First-principles data

Crystal & Space group & Case & Theory & Computed smallest direct gap [eV] \\
\hline
Mg$_{3}$Zn$_{5}$O$_{8}$ & Pm & - & GGA-PBE & 1.553 \\
Mg$_{2}$GeZnO$_{4}$ & P4mm & - & AM05 & 1.733 \\
Cd$_{2}$I$_{3}$Cl & R$\bar{3}$m & under biaxial strain of +0.8% in the (0001) plane & PBE+D3(BJ) & 1.902 \\
SnSiC$_{2}$ & P$\bar{6}$m2 & - & HSE & 1.379 \\
RuIn$_{3}$ & P4$_{2}$/mnm & [110] axis strained by +3%, remaining dimensions unchanged & HSE06@PBE & 0.925 \\
GaAl2As3 & P3m1 & - & GGA-PBEsol & 1.069 \\
HCl & I4mm & - & GW (G0W0 from LDA) & 8.576 \\
MgBe$_{2}$P$_{2}$ & P$\bar{3}$m1 & - & r²SCAN & 3.121 \\